Computed values

Nb4GaSi (space group I422) | HSEsol+SOC | density of states N(E) averaged over approximately E$_{F}$ ± 0.2 eV: 0.511 states/eV per atom
Hf$_{3}$Cu (space group P4/mmm, tetragonal) | LDA | density of states N(E) averaged over approximately E$_{F}$ ± 0.2 eV: 0.779 states/eV per atom | Fermi velocity averaged over the Fermi surface: 2.969 10⁵ m/s
GaIn3As4 (space group P2/m) | r²SCAN+SOC | density of states N(E) averaged over approximately E$_{F}$ ± 0.2 eV: 0.364 states/eV per atom
Sc$_{4}$Au$_{3}$ (space group R$\bar{3}$m, rhombohedral) | r2SCAN | density of states N(E) averaged over approximately E$_{F}$ ± 0.2 eV: 0.923 states/eV per atom
La$_{2}$Ag$_{3}$AuSi$_{4}$ (space group C222, orthorhombic), external pressure of 1.5 GPa | r2SCAN | density of states N(E) averaged over approximately E$_{F}$ ± 0.2 eV: 0.236 states/eV per atom
Au$_{2}$PdIn (space group I4/mmm, tetragonal) | HSE06 | density of states N(E) averaged over approximately E$_{F}$ ± 0.2 eV: 0.299 states/eV per atom | Fermi velocity averaged over the Fermi surface: 12.39 10⁵ m/s
Ti$_{3}$TaNi$_{2}$ (space group Fmm2, orthorhombic) | r²SCAN+rVV10 | density of states N(E) averaged over approximately E$_{F}$ ± 0.2 eV: 1.025 states/eV per atom
TiIr$_{2}$In (space group P4/mmm, tetragonal), in the ScIr$_{2}$In lattice | rMS-RPBEl | density of states N(E) averaged over approximately E$_{F}$ ± 0.2 eV: 0.508 states/eV per atom | Fermi velocity averaged over the Fermi surface: 3.948 10⁵ m/s
AgCu$_{2}$SbTe$_{4}$ (space group I$\bar{4}$2m, tetragonal), +0.75% isotropic strain within the (110) plane | r2SCAN | density of states N(E) averaged over approximately E$_{F}$ ± 0.2 eV: 0.181 states/eV per atom | strain energy: 0.877 meV per atom | mean in-plane stress (negative in compression): 0.617 GPa
AgAlSn (space group F$\bar{4}$3m, cubic) | HSE06 | density of states N(E) averaged over approximately E$_{F}$ ± 0.2 eV: 0.276 states/eV per atom | Fermi velocity averaged over the Fermi surface: 12.92 10⁵ m/s | G$_{Hill}$: 12.65 GPa | VRH-averaged elastic modulus E: 35.73 GPa | C$_{11}$: 77.01 GPa | C$_{12}$: 63.07 GPa
ZnCu$_{5}$ (space group P4/mmm, tetragonal) | PBEsol+SOC | density of states N(E) averaged over approximately E$_{F}$ ± 0.2 eV: 0.301 states/eV per atom
LaRhSi$_{2}$ (space group R$\bar{3}$m, rhombohedral) | vdW-DF3-opt1 | density of states N(E) averaged over approximately E$_{F}$ ± 0.2 eV: 0.422 states/eV per atom | Fermi velocity averaged over the Fermi surface: 4.438 10⁵ m/s
Ti$_{2}$MoNi (space group P4/mmm, tetragonal) | HSE06 | density of states N(E) averaged over approximately E$_{F}$ ± 0.2 eV: 0.575 states/eV per atom
HfCu5Al (space group P4/mmm) | LDA | density of states N(E) averaged over approximately E$_{F}$ ± 0.2 eV: 0.337 states/eV per atom
CrMo$_{3}$Ru$_{2}$ (space group R$\bar{3}$m, rhombohedral), -2.4% isotropic strain within the (11$\bar{2}$0) plane | r2SCAN | density of states N(E) averaged over approximately E$_{F}$ ± 0.2 eV: 0.624 states/eV per atom | strain energy: 25.32 meV per atom | mean in-plane stress (negative in compression): -11.72 GPa
LaCuGa$_{2}$Al (space group I$\bar{4}$m2, tetragonal) | PBEsol | density of states N(E) averaged over approximately E$_{F}$ ± 0.2 eV: 0.262 states/eV per atom | G$_{Hill}$: 51.85 GPa | VRH-averaged elastic modulus E: 130.6 GPa | C$_{11}$: 151.4 GPa | C$_{12}$: 47.96 GPa | C$_{13}$: 67.82 GPa
LaNiP (space group I41md), on the lattice of LaNiAs | LDA | density of states N(E) averaged over approximately E$_{F}$ ± 0.2 eV: 0.515 states/eV per atom
HfCu$_{2}$In (space group Fm$\bar{3}$m, cubic) | HSE06 | density of states N(E) averaged over approximately E$_{F}$ ± 0.2 eV: 0.271 states/eV per atom | Fermi velocity averaged over the Fermi surface: 8.796 10⁵ m/s
Ta$_{3}$Sn (space group Cmcm, orthorhombic) | MS-B86bl | density of states N(E) averaged over approximately E$_{F}$ ± 0.2 eV: 0.821 states/eV per atom
WTiMo2C4 (space group Pmm2, No. 25) | r2SCAN | density of states N(E) averaged over approximately E$_{F}$ ± 0.2 eV: 0.492 states/eV per atom
YTaAs (space group I4/mmm, tetragonal), +2.25% (001) biaxial strain, out-of-plane dimension fixed | optB88-vdW | density of states N(E) averaged over approximately E$_{F}$ ± 0.2 eV: 0.671 states/eV per atom | strain energy: 17.96 meV per atom | mean in-plane stress (negative in compression): 5.937 GPa
HfTiVN$_{3}$ (space group P3m1, trigonal), -0.8% isotropic strain within the (0001) plane | r2SCAN | density of states N(E) averaged over approximately E$_{F}$ ± 0.2 eV: 0.484 states/eV per atom | strain energy: 1.767 meV per atom | mean in-plane stress (negative in compression): -3.741 GPa
BaSbAs (space group Amm2, orthorhombic), external pressure of 4.5 GPa | HSEsol (remark: doubtful) | density of states N(E) averaged over approximately E$_{F}$ ± 0.2 eV: 0.305 states/eV per atom
ordered Hf$_{0.5}$Ti$_{0.5}$WSi$_{2}$ (space group Pm, monoclinic) | HSE06 | density of states N(E) averaged over approximately E$_{F}$ ± 0.2 eV: 0.148 states/eV per atom
Sc3Ni2Zn (space group P4/mmm) | PBEsol | density of states N(E) averaged over approximately E$_{F}$ ± 0.2 eV: 0.657 states/eV per atom
In$_{5}$N$_{2}$AsSb$_{2}$ (space group Cm, monoclinic) | HISS | density of states N(E) averaged over approximately E$_{F}$ ± 0.2 eV: 0.081 states/eV per atom
MgScPtAu (space group F$\bar{4}$3m, cubic) | M06-SX | density of states N(E) averaged over approximately E$_{F}$ ± 0.2 eV: 0.377 states/eV per atom | Fermi velocity averaged over the Fermi surface: 9.956 10⁵ m/s
Rh$_{2}$CuAl$_{3}$ (space group P3m1, trigonal) | PBEsol | density of states N(E) averaged over approximately E$_{F}$ ± 0.2 eV: 0.546 states/eV per atom | G$_{Hill}$: 76.34 GPa | VRH-averaged elastic modulus E: 195.7 GPa | C$_{11}$: 247.2 GPa | C$_{12}$: 102.7 GPa | C$_{13}$: 81.53 GPa
Sc2NiZn (space group Amm2), on the lattice of Y2NiZn | HSE06 | density of states N(E) averaged over approximately E$_{F}$ ± 0.2 eV: 0.756 states/eV per atom | Fermi velocity averaged over the Fermi surface: 3.298 10⁵ m/s
SrPb$_{2}$SnO (space group P4/mmm, tetragonal), in the Ba$_{2}$SrSnO lattice | vdW-DF-cx (remark: doubtful) | density of states N(E) averaged over approximately E$_{F}$ ± 0.2 eV: 0.272 states/eV per atom
MgLuY (space group I4mm) | PBEsol (remark: doubtful: the average over energy may be far from the value at the Fermi level itself, and can even change the other way) | density of states N(E) averaged over approximately E$_{F}$ ± 0.2 eV: 1.602 states/eV per atom
TiNi$_{4}$Ga (space group F$\bar{4}$3m, cubic) | BEEF-vdW | density of states N(E) averaged over approximately E$_{F}$ ± 0.2 eV: 0.959 states/eV per atom